r²SCANh run on Sr₇PtSn₈O₂₄ (space group P1, triclinic) finished: net magnetic moment = 0.00 μB/atom
r²SCAN+rVV10 run on RbLi₂Te (space group R3m, rhombohedral) finished: bulk modulus = 14 GPa
r2SCAN run on Cu₅Sn₂S₇ (space group C2, monoclinic) finished: density = 4.74 g/cm³, energy above competing phases = 2 meV/atom, cohesive energy = 3.77 eV/atom, states at Fermi level = 0.37 per eV per atom
r²SCAN+U run on chromium(III) tetraphosphate (space group P2₁/c, monoclinic), (110) surface plane finished: surface energy = 1.03 J/m2
r²SCAN+rVV10 run on WRe₃ON₇H₄ (space group Pmc2₁, orthorhombic) finished: formation energy = -0.51 eV/atom
r2SCAN run on Ac3Cu4Ge4 (space group Immm) finished: density = 8.55 g/cm³, energy above competing phases = 90 meV/atom, cohesive energy = 4.31 eV/atom, states at Fermi level = 0.26 per eV per atom
r2SCAN run on Ag₁₆FeAl₇B₈O₃₂ (space group P1, triclinic) finished: density = 6.10 g/cm³, energy above competing phases = 131 meV/atom, cohesive energy = 5.11 eV/atom
r2SCAN run on Fe₅Co₆Si (space group Immm, orthorhombic) finished: bulk modulus = 204 GPa
r2SCAN run on YPt₄Au₄ (space group I4/mmm, tetragonal) finished: formation energy = -0.38 eV/atom
r²SCAN+rVV10 run on V2SiS4 (space group Pnma), neutral V vacancy finished: change of the net moment by a vacancy = 3.39 μB
r2SCAN run on MoCr₄C₄N (space group P321, trigonal) finished: volume = 8.6 Å³/atom
PBEsol run on Li₃MgTaO₅ (space group P1̄, triclinic) finished: density = 5.47 g/cm³, energy above competing phases = -3 meV/atom